| Crystal | Space group | Functional | Remark | Formation energy from the elements [eV/atom] |
|---|---|---|---|---|
| V₉Te₂Se₆ | P1 | DFT-r2SCAN | doubtful: it includes the strain energy of another functional's geometry | -0.6 |
| BaCaZn | P4/mmm | SevenNet-0 (machine-learned potential) | - | -0.2 |
| ordered W₀.₅Mo₀.₅ | Cmme | DFT-PBEsol | - | 0.0 |
| CoNi₄Ag₃ | Cmmm | N12 | - | 0.3 |
| CdHg3Se2Te2 | R3m | MACE-MPA-0 (machine-learned potential) | - | -0.3 |
| ordered Cu₂Al₀.₅In₀.₅S₃ | Cm | r2SCAN+SOC | doubtful: it includes the strain energy of another functional's geometry | -0.7 |
| HgAlGaSe₂ | C2/m | AM05 | doubtful: it includes the strain energy of another functional's geometry | -0.5 |
| Ti₂N₂S | Cmc2₁ | DFT (LDA) | doubtful: it includes the strain energy of another functional's geometry | -1.5 |
| Au₅Ag₆Cu | Immm | DFT-HSE06 | doubtful: it includes the strain energy of another functional's geometry | 0.0 |
| Y₃CBi | P6₃/mmc | DFT-r2SCAN | - | -0.7 |
| CaPt4Ge2 | P42/mnm | MACE-MPA-0 (machine-learned potential) | - | -0.7 |
| KCuTe | P6₃/mmc | r2SCAN+SOC | - | -0.7 |
| LaRhPdGa₂ | P4/nmm | vdW-DF3-opt2 | doubtful: it includes the strain energy of another functional's geometry | -0.8 |
| Si₄C₃Ge | Pmc2₁ | PET-MAD-S 1.6 (machine-learned potential) | - | 0.1 |
| V₂CuGa | P2₁/m | DFT-PBEsol | - | -0.1 |
| BaInAlTe₄ | P4/nbm | SevenNet-l3i5 (machine-learned potential) | - | -0.9 |